Calculated properties

W in Pm3̄n, Br–vacancy complex, the lowest of the inequivalent W sites, Br next to 10 W by PBEsol on rescaled r2SCAN geometries (remark: not checked against measurements) => binding energy of interstitial Br to the vacancy (positive if they attract, without zero-point energy) 7.89 eV, binding energy of interstitial Br to the vacancy (positive if they attract, with zero-point energy from r2SCAN) 7.92 eV